{"formula": "interstitial H near the interface of amorphous Al2O3 on amorphous InGaZnO4", "case": "1.7 Å into the amorphous InGaZnO4 from interface 1, bonded to 1 O at charge +1, bonded to 1 Ga + 1 In at charge -1", "xc": "HSE06 hybrid DFT", "remark": "one site in one model; its depth differs with its charge", "total spin magnetic moment (q = -1) [μ_B]": 0.00, "closest-neighbor bond length of the H atom, to In, charge state -1 [Å]": 1.711, "q_IAO(H), charge state -1 [e]": -0.18}
{"formula": "H_i point defect near the interface of a-Al2O3 on a-InGa3Zn2O8", "case": "1.4 Å into the amorphous InGa3Zn2O8 from interface 2, bonded to 1 O at charge +1, bonded to 2 Ga at charge -1", "xc": "HSE06 hybrid DFT", "remark": "one site in one model", "total spin magnetic moment (q = 0) [μ_B]": 1, "q_IAO(H), charge state 0 [e]": 0.06, "maximum on-site spin moment from Hirshfeld partitioning, on H, charge state 0 [μ_B]": 0.59}